{"formula": "Na3Ce2ScSe6", "sg": "C2/m, no. 12", "xc": "r2SCAN+rVV10 shifted to the HSE06 gap", "static index of refraction (electronic only)": 2.19, "electronic contribution to the dielectric constant": 4.78, "refractive index at 589 nm": 2.27, "double refraction at long wavelengths": 0.119, "optical birefringence at 589 nm": 0.141, "Abbe number Vd": 20}